Simulation summary

Calculations on a free-standing (211) film of 5 cation layers cut from antipolar orthorhombic (Pbca) HfO2 (indexed on a 10.0 × 5.2 × 5.0 Å cell, at +1.5% biaxial strain, bare) with r²SCAN+rVV10 (remark: not checked against measurements) yield a xx component of the bulk stress tensor at equal strain (x along the 7.36 Å in-plane cell vector, positive for tension) of 6.11 GPa, an in-plane stress perpendicular to the 7.36 Å cell edge in the bulk crystal at the same strain (tensile positive) of 6.34 GPa, a bulk shear stress magnitude τ at the same strain (in-plane, along the 7.36 Å cell edge) of 0.53 GPa, an in-plane surface stress τ in the direction of the 7.36 Å cell vector (positive in tension) of 3.48 N/m, a surface stress component perpendicular to the 7.36 Å axis (positive in tension) of 3.73 N/m and an absolute shear surface stress along the 7.36 Å lattice vector of 0.00 N/m.